First-principles data

optB86b-vdW run on cubic Na5C3N6 in Im-3m, O_C, 1 in 6 (remark: doubtful) finished: electronic DOS in a window of about ±0.4 eV centered on the Fermi energy = 0.333 states/eV per atom
DFT (LDA) run on hexagonal Ti4AlC2As in P-6m2, neutral Al_As, 32-atom cell finished: electronic DOS in a window of about ±0.4 eV centered on the Fermi energy = 0.449 states/eV per atom
DFT-PBEsol run on orthorhombic Ti2AlN in Cmcm, neutral V_Al, under -0.5% of biaxial strain in the (10-10) plane (on the ordered crystal's own axes), 32-atom cell finished: electronic DOS in a window of about ±0.4 eV centered on the Fermi energy = 0.542 states/eV per atom
DFT-PBEsol run on NbSe2, neutral V_Nb in a sheet, 36-atom cell finished: electronic DOS in a window of about ±0.4 eV centered on the Fermi energy = 0.486 states/eV per atom
DFT-PBEsol run on Ni3Sn-type ZrNi3, neutral V_Zr, 24-atom cell finished: electronic DOS in a window of about ±0.4 eV centered on the Fermi energy = 1.142 states/eV per atom
AM05 run on orthorhombic PdZnAl4 in I222, neutral V_Pd, under -1.2% of biaxial strain in the (100) plane, 24-atom cell finished: electronic DOS in a window of about ±0.4 eV centered on the Fermi energy = 0.356 states/eV per atom
r2SCAN+rVV10 run on trigonal NbW2MoS8 in P3m1 (remark: doubtful) finished: electronic DOS in a window of about ±0.4 eV centered on the Fermi energy = 0.183 states/eV per atom
DFT-PBEsol run on trigonal Ti3W3Al2C4 in P-3m1, Hf_W (3-fold site), 16.7% Hf finished: electronic DOS in a window of about ±0.4 eV centered on the Fermi energy = 0.388 states/eV per atom
DFT (r2SCAN) run on trigonal W2MoCrN4 in P-3m1 (remark: doubtful) finished: electronic DOS in a window of about ±0.4 eV centered on the Fermi energy = 0.460 states/eV per atom
DFT-PBEsol run on LaIr2 in Fd-3m, Ba substituting for La, 1 in 8 finished: electronic DOS in a window of about ±0.4 eV centered on the Fermi energy = 0.688 states/eV per atom
LDA (VWN) run on Ta3Nb3Ga4 in Amm2 finished: electronic DOS in a window of about ±0.4 eV centered on the Fermi energy = 0.406 states/eV per atom
DFT (LDA) run on cubic CuS2 in Pa-3, Co_Cu, 1 in 8 finished: electronic DOS in a window of about ±0.4 eV centered on the Fermi energy = 0.472 states/eV per atom
RPBE run on monoclinic Ti2Ta2NbVSi12 in C2 finished: electronic DOS in a window of about ±0.4 eV centered on the Fermi energy = 0.296 states/eV per atom
DFT-PBEsol run on D023 ZrAl3 in I4/mmm, neutral V_Zr, 40-atom cell finished: electronic DOS in a window of about ±0.4 eV centered on the Fermi energy = 0.292 states/eV per atom
revPBE run on tetragonal BaMn2P2 in I4/mmm, C_P, 1 in 10 finished: electronic DOS in a window of about ±0.4 eV centered on the Fermi energy = 0.697 states/eV per atom, spin polarization near the Fermi level = -38.19 %, total spin moment ms of the cell = 13.5 μ_B, largest on-site spin moment = 1.474 μ_B
PBE+D3(BJ) run on SnPtSSe3 in P3m1, neutral Sn-on-Pt antisite, 24-atom cell finished: electronic DOS in a window of about ±0.4 eV centered on the Fermi energy = 0.155 states/eV per atom
DFT-PBE run on Zr3Cu4Si2 in P-62m, As substituting for Si, 25% As finished: electronic DOS in a window of about ±0.4 eV centered on the Fermi energy = 0.426 states/eV per atom
DFT-PBEsol run on orthorhombic La2Ru6InSi3 in Pmm2, Y_La (next to 2 In, 2 La, 12 Ru and 4 Si), 1 in 4 finished: electronic DOS in a window of about ±0.4 eV centered on the Fermi energy = 0.849 states/eV per atom
DFT-PBEsol run on layered LiTiO2, neutral V_O, 28-atom cell finished: electronic DOS in a window of about ±0.4 eV centered on the Fermi energy = 0.382 states/eV per atom
DFT-PBEsol run on cubic ScHfFe4 in F-43m, neutral Sc_Fe, 24-atom cell finished: electronic DOS in a window of about ±0.4 eV centered on the Fermi energy = 0.873 states/eV per atom, spin polarization near the Fermi level = 1.05 %, total spin moment ms of the cell = 18.8 μ_B, largest on-site spin moment = 1.598 μ_B
DFT-PBEsol run on beta-MoGe2 in I4/mmm, W_Mo, under +1% of biaxial strain in the (001) plane, 1 in 9 finished: electronic DOS in a window of about ±0.4 eV centered on the Fermi energy = 0.251 states/eV per atom
DFT (r2SCAN) run on tetragonal TiNbN2 in P4/mmm finished: electronic DOS in a window of about ±0.4 eV centered on the Fermi energy = 0.446 states/eV per atom
DFT-PBEsol run on Ag (remark: doubtful) finished: electronic DOS in a window of about ±0.4 eV centered on the Fermi energy = 0.266 states/eV per atom
DFT-PBE run on rhombohedral NbMoAl10 in R-3, Si_Al (next to 9 Al and 3 Mo), 1 in 40 finished: electronic DOS in a window of about ±0.4 eV centered on the Fermi energy = 0.236 states/eV per atom